Calculated properties

PBEsol run on wurtzite-type GaN with lutetium substituted on 41.7% of the cation sites, stress-free, one quasi-random Ga28Lu20N48 cell, uniform polarization reversal through the layered hexagonal structure (remark: the same calculation in r2SCAN+rVV10 missed its lab check; real films switch at far lower fields) finished: intrinsic coercive field from the path's steepest slope (forward) = 16.0 MV/cm, intrinsic coercive field from the path's steepest slope (backward) = 17.4 MV/cm
rev-vdW-DF2 run on Ir(111) with adsorbed CCH2CH2C finished: shortest bond from adsorbate C to surface Ir = 2.02 Å, longest C-C bond length within the adsorbate = 1.58 Å, C-H bond length within the adsorbate = 1.10 Å
r²SCAN+rVV10 run on one Ta atom on suspended single-layer 1H-MoS2 with two vertically aligned S vacancies, one per face, where it lands finished: Bader charge of Ta = 0.92 e, Hirshfeld moment of Ta = 0.00 μB, net spin moment = 1 μB, shortest Ta-Mo distance = 2.50 Å, shortest Ta-S distance = 2.63 Å
optB88-vdW//rev-vdW-DF2 run on CH3 adlayer/β-Mo2N(001) (Mo/N-terminated), 1.08 nm² cell (remark: not checked against measurements; the surface itself rearranges) finished: mean adsorption energy per adsorbate (negative if bound) (13.0 per nm²) = -1.23 eV
HSE06 + one-dimensional multiphonon theory run on indium gallium zinc oxide (space group P2/m, No. 10), phosphorus substituting for oxygen (PO), with its cations ordered, on the O site with 3 In + 1 Zn neighbours at a mean 2.12 Å, net spin 0 μB at charge +7 and 1 μB at charge +6, in a metastable form at charge +6 (remark: it has rearranged away from the named sites; one charge is never the lowest (negative U); an unsure charge correction; from an extrapolated curve; near or past the s-wave limit, so it only shows fast capture; such values missed their lab check badly, and real capture can be far faster) finished: direct multiphonon capture cross-section at 300 K (electron capture at charge +7) = 4.7e-11 cm², direct multiphonon capture cross-section at 150 K (electron capture at charge +7) = 9.6e-11 cm², direct multiphonon capture cross-section at 450 K (electron capture at charge +7) = 3e-11 cm², direct multiphonon capture coefficient at 300 K (electron capture at charge +7) = 0.0011 cm³/s, activation energy of the capture cross-section near 300 K (electron capture at charge +7) = -0.03 eV
PBEsol on HSE06 geometries run on monoclinic HfO2 (space group P21/c), interstitial Mo, charge +2, spin 1, about Ci symmetry, nucleus: Hf with 7 O at 2.05 to 2.30 Å and 1 Mo at 2.56 Å, 2.56 Å from the atom with the most spin, mean of 2 alike (remark: the ground state is unsure) finished: net spin on the atom (in its Voronoi cell) = -0.009 electrons
PBE0-D3(BJ)//ωB97X-D3(BJ) run on gas-phase dissociation MoCl5(SMe) → MoCl4(SMe) + Cl (remark: not checked against measurements) finished: bond dissociation energy at 0 K = 1.19 eV
r²SCAN-D4//ωB97X-D3(BJ) run on dissociative attachment process e + MoCl(CO)2 → Cl⁻ + Mo(CO)2 in the gas phase (remark: not checked against measurements; a ground state's spin is unsure) finished: thermochemical threshold energy at 0 K = 0.74 eV
PBE0-D3(BJ) run on gas-phase reaction Ni(PF3)4 → Ni(PF3)3 + PF3 (remark: the same calculation in ωB97M-V missed its lab check) finished: reaction enthalpy at 298 K = 149.8 kJ/mol, reaction entropy at 298 K and 1 bar = 208 J/(mol K)
HSE06 ΔSCF on r²SCAN+rVV10 geometries run on amorphous SiO2 with a surface OH density of 4.1 nm⁻², Cl atom (in Cl4HOSi2; bonded to Si; one of 4 alike) of the adsorbed product of the step O-Si(SiCl3)Cl2* + H2O → O-Si(SiCl3)Cl(OH)* + HCl (earlier: Si2Cl6 binds at O-H and loses Cl as HCl; SiCl3 = trichlorosilyl), coverage 0.69 per nm² (remark: its lab check passed, but had no case like this; one small patch, and a learned potential made the glass; the surface is metastable, as it has a lower form; the product may have lower forms) finished: core-level Cl 2p3/2 binding energy (from the vacuum level of the adsorbate-free surface, calibrated to one measured line) = 205.76 eV
detailed balance with unit sticking on optB88-vdW//rev-vdW-DF2 run on Rh(211) with adsorbed C2H4 (remark: the same calculation in rev-vdW-DF2 missed its lab check on binding energies) finished: log10 of the desorption rate constant in s⁻¹ (200 °C) = 0.1, log10 of the desorption rate constant in s⁻¹ (300 °C) = 2.9, log10 of the desorption rate constant in s⁻¹ (400 °C) = 4.8
HSE06 on r²SCAN geometries run on amorphous InGaZnO_x (In/Ga/Zn molar ratio 2/2/1), In atom (bonded to 5 O; 3.69 Å from the defect) at interstitial H (charge +1; as a hydroxyl; nearest metals Ga at 2.3 Å, Zn at 2.6 Å, Ga at 2.9 Å, In at 3.1 Å and Ga at 3.2 Å) (remark: such values missed their lab check, which had only other elements; a learned potential made the glass; includes a lasting rearrangement of the glass) finished: quadrupole coupling C_Q of ¹¹⁵In = 266 MHz
transition-state theory on rev-vdW-DF2//r²SCAN+rVV10 run on pristine W(110), tricarbonyl(cycloheptatriene)molybdenum adsorbed on a full inhibitor layer of acetylacetone (enol) (bound by Hacac → C5H7O2* + ½ H2; 2.7 per nm²), 1.48 nm² cell, gas at 10 Pa (remark: not checked against measurements; with estimated vibrations) finished: log10 of the equilibrium fractional coverage by the intact molecule, ignoring reactions (250 °C) = -9.7
rev-vdW-DF2 run on Ru(C6H6)(tmm) adsorbed on Ru(0001) precovered with 12.6 O per nm², 1.59 nm² cell, tmm: trimethylenemethane (remark: includes a transfer of charge that depends on the cell, and is probably overstated) finished: longest Ru-C bond length within the adsorbate = 2.30 Å, longest C-C bond length within the adsorbate = 1.44 Å
detailed balance with unit sticking on optB88-vdW//rev-vdW-DF2 run on MoO2Cl adsorbed on Si-terminated tetragonal MoSi2(112) (remark: the same calculation in rev-vdW-DF2 missed its lab check on binding energies; the surface itself rearranges) finished: log10 of the desorption rate constant in s⁻¹ (200 °C) = -30.9, log10 of the desorption rate constant in s⁻¹ (300 °C) = -22.3, log10 of the desorption rate constant in s⁻¹ (400 °C) = -16.3
harmonic transition-state theory on rev-vdW-DF2 run on reaction SiCl2N(C(CH3)(NCH3))(CH3)* → SiClN(C(CH3)(NCH3))(CH3)* + Cl* on Sc/Si-terminated ScSi(010) (axes c < a < b) (remark: this method missed its lab check on barriers; the program warned about an electronic state) finished: log10 of the backward rate constant in s⁻¹ (300 °C, per site at unit coverages) = 1.5